Computed values

A neutral vacant Si site (site 2 of 3) in Sn2GeSi3N8 [Pm] (supercell of 28 atoms) was studied in DFT-r2SCAN (remark: doubtful), where its net magnetic moment of the simulation cell (spin only) equals 2.001 μ_B and its maximum local spin moment equals 0.594 μ_B. Li substituting for Cd in NaCdP [P63mc] (1 in 8) was studied in DFT-r2SCAN (remark: doubtful), where its net magnetic moment of the simulation cell (spin only) equals 0.153 μ_B and its maximum local spin moment equals 0.019 μ_B. A neutral N interstitial in Ge3N4 [I-43d] (28-atom cell) was studied in DFT-PBEsol, where its net magnetic moment of the simulation cell (spin only) equals 1 μ_B and its maximum local spin moment equals 0.464 μ_B. Within DFT-PBE, Y replacing Zr in BaSrZrTiO6 [I-4] (1-in-4 replacement) (remark: doubtful: the run may have ended in a false, metastable or unconverged electronic or spin state) is found to have a net magnetic moment of the simulation cell (spin only) of 0.000 μ_B and a maximum local spin moment of 0.000 μ_B. A neutral vacant As site (site 2 of 5) in InGa4As5 [Cm] (supercell of 30 atoms) was studied in PBE+D3(BJ) (remark: doubtful: the moment doesn't fit the electron count, so bands are partly filled on this k-mesh), where its net magnetic moment of the simulation cell (spin only) equals 0.778 μ_B and its maximum local spin moment equals 0.185 μ_B. Within DFT-HSE06, La replacing Zr (site 1 of 2) in HfZr3O8 [P-4m2] (16.7% La doping) (remark: doubtful) is found to have a net magnetic moment of the simulation cell (spin only) of 0.000 μ_B and a maximum local spin moment of 0.000 μ_B. Within DFT-PBE, a neutral vacant O site in tausonite (SrTiO3) (supercell of 40 atoms) (remark: doubtful) is found to have a net magnetic moment of the simulation cell (spin only) of 0.370 μ_B and a maximum local spin moment of 0.149 μ_B. Within revTPSS, W replacing Nb in Li2TaNbO6 [R-3] (1-in-4 replacement) (remark: doubtful) is found to have a net magnetic moment of the simulation cell (spin only) of 0.260 μ_B and a maximum local spin moment of 0.057 μ_B. Within DFT (LDA), a neutral vacant Mg site (site 1 of 2) in Mg3Zn2O5 [R-3m] (supercell of 40 atoms) (remark: doubtful: the moment doesn't fit the electron count, so bands are partly filled on this k-mesh) is found to have a net magnetic moment of the simulation cell (spin only) of 0.555 μ_B and a maximum local spin moment of 0.125 μ_B. A neutral Mn-on-Te antisite in MnTe [Cmc21] (32-atom cell) was studied in DFT-PBEsol (remark: doubtful: the moment doesn't fit the electron count, so bands are partly filled on this k-mesh), where its net magnetic moment of the simulation cell (spin only) equals 3.451 μ_B and its maximum local spin moment equals 4.142 μ_B. Within DFT (LDA), a neutral W-on-Se antisite (site 2 of 2) in W3S4Se2 [Cm] (27-atom cell) is found to have a net magnetic moment of the simulation cell (spin only) of 2 μ_B and a maximum local spin moment of 1.147 μ_B. Within LAK, a neutral vacant Zn site (site 3 of 4) in MgZn4O5 [Cm] (supercell of 30 atoms) is found to have a net magnetic moment of the simulation cell (spin only) of 2 μ_B and a maximum local spin moment of 0.275 μ_B. Within AM05, P replacing Te (next to 1 Cd and 3 Zn) in CdZn5S3Te3 [P3m1] (1-in-9 replacement) (remark: doubtful) is found to have a net magnetic moment of the simulation cell (spin only) of 0.210 μ_B and a maximum local spin moment of 0.045 μ_B. Within DFT (LDA), Sb replacing Mo in 2H-MoSe2 (1-in-8 replacement) (remark: doubtful: the moment doesn't fit the electron count, so bands are partly filled on this k-mesh) is found to have a net magnetic moment of the simulation cell (spin only) of 0.772 μ_B and a maximum local spin moment of 0.205 μ_B. S replacing I in AgO4I [I-42m] (1-in-4 replacement) was studied in PBE0 (remark: doubtful), where its net magnetic moment of the simulation cell (spin only) equals 0.000 μ_B and its maximum local spin moment equals 0.000 μ_B. Within PBE+D3(BJ), N substituting for S (site 5 of 6) in WMoS3Se [P3m1] (1 in 18) (remark: doubtful) is found to have a net magnetic moment of the simulation cell (spin only) of 0.117 μ_B and a maximum local spin moment of 0.023 μ_B. Within DFT (LDA), a neutral Na vacancy (next to 3 Cl and 3 I) in Na3ClI2 [P-3m1] (24-atom cell) (remark: doubtful: the moment doesn't fit the electron count, so bands are partly filled on this k-mesh) is found to have a net magnetic moment of the simulation cell (spin only) of 0.549 μ_B and a maximum local spin moment of 0.134 μ_B. Within r²SCAN+rVV10, a neutral vacant Mg site (site 2 of 4) in Mg4SnGeSi2N8 [P1] (supercell of 32 atoms) is found to have a net magnetic moment of the simulation cell (spin only) of 2 μ_B and a maximum local spin moment of 0.386 μ_B. Within B3LYP, Sb replacing Hf in HfGeO4 [C2/c] (1-in-4 replacement) (remark: doubtful) is found to have a net magnetic moment of the simulation cell (spin only) of 0.500 μ_B and a maximum local spin moment of 0.145 μ_B. B replacing Si in alpha-cristobalite SiO2 (12.5% B doping) was studied in DFT-PBEsol, where its net magnetic moment of the simulation cell (spin only) equals 1 μ_B and its maximum local spin moment equals 0.142 μ_B. Within DFT-PBE, Fe replacing Mo in a sheet of MoS2 (25% Fe doping) is found to have a net magnetic moment of the simulation cell (spin only) of 2 μ_B and a maximum local spin moment of 1.953 μ_B. Within DFT-PBE, As replacing S in KYS2 [R-3m] (7.14% As doping) is found to have a net magnetic moment of the simulation cell (spin only) of 0.999 μ_B and a maximum local spin moment of 0.287 μ_B. Within r²SCAN+rVV10, Sb substituting for Te (site 4 of 5) in W2Mo2Te5SSe2 [Cm] (1 in 10) (remark: doubtful: the moment doesn't fit the electron count, so bands are partly filled on this k-mesh) is found to have a net magnetic moment of the simulation cell (spin only) of 0.864 μ_B and a maximum local spin moment of 0.113 μ_B. A neutral vacant Ge site (site 3 of 5) in SiGe5N8 [Cc] (supercell of 28 atoms) was studied in DFT-PBEsol, where its net magnetic moment of the simulation cell (spin only) equals 4 μ_B and its maximum local spin moment equals 0.583 μ_B. S replacing Cl (site 3 of 3) in Na4AgCl5 [C2/m] (1-in-15 replacement) was studied in DFT-r2SCAN, where its net magnetic moment of the simulation cell (spin only) equals 0.999 μ_B and its maximum local spin moment equals 0.229 μ_B. Within MS2, N replacing O (site 2 of 2) in LiO [P-62m] (1-in-18 replacement) is found to have a net magnetic moment of the simulation cell (spin only) of 1 μ_B and a maximum local spin moment of 0.438 μ_B. Within DFT-PBE, a neutral As self-interstitial in Ga3AlAs4 [Amm2] (supercell of 32 atoms) (remark: doubtful) is found to have a net magnetic moment of the simulation cell (spin only) of 0.333 μ_B and a maximum local spin moment of 0.112 μ_B. Within DFT-PBE, Pt substituting for Co in Hf2CoAuSn2 [R3m] (1 in 4) (remark: doubtful) is found to have a net magnetic moment of the simulation cell (spin only) of 0.005 μ_B and a maximum local spin moment of 0.001 μ_B. Within PBE+D3, Bi substituting for Ge (site 1 of 3) in Ge3SiO8 [Pmmm] (1 in 9) (remark: doubtful) is found to have a net magnetic moment of the simulation cell (spin only) of 0.070 μ_B and a maximum local spin moment of 0.017 μ_B. Within DFT (LDA), P replacing O (next to 3 Cd and 1 Mg) in MgCdZnO3 [P3m1] (1-in-18 replacement) is found to have a net magnetic moment of the simulation cell (spin only) of 1.079 μ_B and a maximum local spin moment of 0.679 μ_B. As substituting for S (site 6 of 7) in Sn5S7Se3 [P3m1] (4.76% As) was studied in PBE+D3(BJ) (remark: doubtful), where its net magnetic moment of the simulation cell (spin only) equals 0.215 μ_B and its maximum local spin moment equals 0.042 μ_B. A neutral P vacancy (next to 3 Ca and 6 Li) in LiCaP [P31m] (27-atom cell) was studied in DFT (LDA) (remark: doubtful: the moment doesn't fit the electron count, so bands are partly filled on this k-mesh), where its net magnetic moment of the simulation cell (spin only) equals 0.501 μ_B and its maximum local spin moment equals 0.013 μ_B.